DFT results

## c-C5H5(a) + O(a) → c-[CCHCHCHCH](a) + OH(a) on Ru(0001)
r2SCAN+rVV10//rev-vdW-DF2 results
remark: not checked against measurements
reaction energy (each species adsorbed separately): 1.09 eV

## Sc(Me-amd)3 adsorbed on Al/Sc-terminated Al3Sc(111), Me-amd: N,N'-dimethylacetamidinate
rev-vdW-DF2 results
remark: this method missed its lab check
adsorption energy (negative if bound): -2.63 eV
formation energy (against Sc(s), CH4(g), NH3(g) and H2(g)): 7.33 eV

## elementary step MoCl4* → MoCl3* + Cl* on C2H5-covered Mo(110) with 3.6 preadsorbed C2H5 per nm², 1.12 nm² cell
rev-vdW-DF2 results
remark: further bonds break past the saddle
Mo-Cl distance in the transition state (breaking bond): 2.81 Å
magnitude of the transition state's imaginary frequency (rigid slab): 94 cm-1
net Bader charge on the adsorbate in the transition state: -1.79 e
zero-point correction to the forward barrier: -0.01 eV

## NH2 on pristine freestanding graphene, coverage 0.77 per nm², intact
r2SCAN+rVV10 results
net Bader charge on the adsorbate: -0.26 e
work function change on adsorption: 0.06 eV
magnitude of the adsorbate's Hirshfeld spin moment: 0.06 μB

## a-SiO2 with a surface OH coverage of 4.1 per nm², WCl5 adsorbed on a full inhibitor layer of bis(dimethylamino)dimethylsilane (bound by SiMe2(NMe2)2 + H* → SiC4H12N* + C2H7N; 2.1 per nm²), less one molecule per cell,, 1.45 nm² cell
transition-state theory on optB88-vdW//r2SCAN+rVV10 results
remark: not checked against measurements; a better pose may have been missed; one patch of a glass that a learned potential made; the reference layer relaxed to a lower form; the slab has a lower form; with estimated vibrations
Arrhenius activation energy of molecular desorption (400 °C): 0.94 eV
log10 of the rate constant of molecular desorption in s⁻¹ (250 °C): 8.5
log10 of the rate constant of molecular desorption in s⁻¹ (400 °C): 10.6
log10 of the rate constant of molecular desorption in s⁻¹ (550 °C): 11.9

## an isolated pair of neutral B and F atoms, lowest electronic state found, head-on collision, by centre-of-mass energy
scalar-relativistic Hartree-Fock results
remark: not checked against measurements
distance of closest approach (at 1 eV): 0.920 Å
distance of closest approach (at 3 eV): 0.891 Å
distance of closest approach (at 10 eV): 0.821 Å
distance of closest approach (at 30 eV): 0.712 Å
distance of closest approach (at 100 eV): 0.552 Å
distance of closest approach (at 300 eV): 0.3764 Å

## non-crystalline Ga2O3, Ga atom (bonded to 4 O; 2.84 Å from the defect) at an O vacancy holding two H (charge +2; as one H on metal and a hydroxyl; the missing O was bonded to 4 Ga; nearest metals Ga at 1.8 Å, Ga at 2.1 Å, Ga at 2.2 Å, Ga at 2.4 Å and Ga at 3.3 Å)
r²SCAN results
remark: not checked against measurements; a learned potential made the glass; without the cell's charged background, about 0.2 eV higher per unit of positive charge; with the core hole its sign may differ
initial-state Ga 1s binding-energy shift (relative to its element's mean in the defect-free film): 0.27 eV
initial-state Ga 1s binding-energy shift (relative to the same atom without the defect): 0.32 eV

## aqueous conversion of [Mn(NH3)(H2O)6]²⁺ (pentagonal bipyramidal, sextet) to [Mn(NH3)(H2O)4]²⁺ (trigonal bipyramidal, sextet), balanced by liquid water
r2SCAN-D4/SMD//B3LYP-D4 with no outer waters results
remark: not checked against measurements
standard Gibbs energy change at 25 °C: -6.4 kJ/mol

## otherwise H-terminated Si(110), band of the bend of SiH bonded to three Si (6 modes per cell) at the reacting site before the step SiHCl3(g) → SiCl3* + H* (at two bonded surface atoms (bare Si and bare Si)), 1.3 nm² cell
r2SCAN+rVV10 results
harmonic wavenumber of the band's lowest mode: 615 cm-1
harmonic wavenumber of the band's highest mode: 642 cm-1

## Si-rich hydrogenated amorphous silicon nitride (a-SiN:H, 13 at.% H, Si52N56H16 supercell), reaction Si-N + H2O → Si-OH + H-N of one molecule with one Si-N bond, at one 1.81 Å bond picked for a low product, with the attacked Si bonded to 1 H, 2 N and 1 Si, and the leaving N to 3 Si at angles of 107° and 133° to the bond
r2SCAN on r2SCAN+rVV10 geometries results
remark: not checked against measurements; the glass is a bond-switching model; includes a lasting rearrangement of the glass
energy of the molecule beside the bond before it reacts (relative to the free gas and the empty glass): -0.20 eV

## gas-phase reaction HfMe3 → HfMe2 + Me
ωB97M-V//PBE0-D3(BJ) results
remark: not checked against measurements
bond dissociation enthalpy at 298 K: 300.6 kJ/mol
Gibbs energy of reaction at 298 K and 1 bar: 260 kJ/mol
Gibbs energy of reaction at 500 K and 1 bar: 231 kJ/mol
Gibbs energy of reaction at 700 K and 1 bar: 203 kJ/mol

## Fe2P-type Pt2Ge in P-62m, r2SCAN structure
PBEsol + Boltzmann transport with a constant mean free path results
remark: not checked against measurements
transverse orbital magnetoresistance Δρ/ρ (averaged over three axes, with field times mean free path at 100 T nm): 1.6 %
transverse orbital magnetoresistance Δρ/ρ (averaged over three axes, with field times mean free path at 1000 T nm): 52 %
longitudinal orbital magnetoresistance Δρ/ρ (averaged over three axes, with field times mean free path at 100 T nm): 0.46 %
longitudinal orbital magnetoresistance Δρ/ρ (averaged over three axes, with field times mean free path at 1000 T nm): 11 %

## P impurity at the Sigma 11 (113) symmetric tilt boundary about [1-10] in fcc Ir, one solute atom per 0.86 nm²
r²SCAN results
remark: only its sign was checked against measurements
Rice-Wang change in the work of separation per solute atom (negative if embrittling) (solute at its most stable site on either fracture surface): -3.03 eV
change in the work of separation per area (solute at its most stable site on either fracture surface): -0.57 J/m²

## exchange reaction SiF4(g) + AlCl3(g) → SiClF3(g) + AlCl2F(g)
ωB97X-D3(BJ) results
reaction entropy at 298 K and 1 bar: 21.2 J/(mol K)
zero-point contribution to the reaction enthalpy: -1.0 kJ/mol

## one In atom on free-standing graphene with a six-atom hole (one ring) whose 6 rim atoms are replaced by N
rev-vdW-DF2 on r2SCAN+rVV10 geometries results
remark: not checked against measurements; leaving the opening costs more
barrier to pass through the sheet from where it lands: 0.30 eV

## clean Co(0001), O atom (in Cl3MoO; bonded to Mo, and to 3 Co of the surface) of the adsorbed product of the step MoOCl4 → MoOCl3* + Cl*, coverage 1.19 per nm²
PBEsol ΔSCF on r2SCAN+rVV10 geometries results
remark: its lab check passed, but had no case like this; the product may have lower forms
core-level O 1s binding energy (from the Fermi level, calibrated to one measured line): 530.63 eV